ωB97X-D3(BJ) predicts that the ligand-exchange pathway from RhCl(PF₃)₂ + Al(C₂H₅)₃ to Rh(C₂H₅)(PF₃)₂ + Al(C₂H₅)₂Cl in the gas phase has a bond length r(Rh–Cl) (reactant 1, reacting bond) of 2.26 Å, a Mayer bond index for the Rh-Cl bond that reacts in the first reactant of 0.86, a Rh Hirshfeld charge (first reactant) of 0.13 e, a second reactant's reacting Al–C bond length of 1.96 Å, a Mayer's bond order for the reacting aluminum-carbon bond in the second-listed reactant of 1.03 and a q(Al) (Hirshfeld, second reactant) of 0.57 e. ωB97X-D3(BJ) predicts that the ligand-exchange pathway from Rh(C₂H₅)Cl₂ + Zn(C₂H₅)₂ to Rh(C₂H₅)₂Cl + Zn(C₂H₅)Cl in the gas phase (remark: a ground state's spin is unsure) has a bond length r(Rh–Cl) (reactant 1, reacting bond) of 2.20 Å, a Mayer bond index for the Rh-Cl bond that reacts in the first reactant of 0.96 and a Rh Hirshfeld charge (first reactant) of 0.39 e. ωB97X-D3(BJ) gives the transition state of the gas-phase protolysis RhCl(CO)2 + CH3C(O)OH → Rh(CH3C(O)O)(CO)2 + HCl (singlet path) a length of the breaking Rh–Cl bond of 2.84 Å, a Mayer bond order of the breaking Rh–Cl bond of 0.23, a length of the breaking H–O bond of 1.62 Å, a Mayer bond order of the breaking H–O bond of 0.10, a d(Rh–O) of the forming bond of 2.07 Å and a BO_Mayer(Rh–O) of the forming bond of 0.60.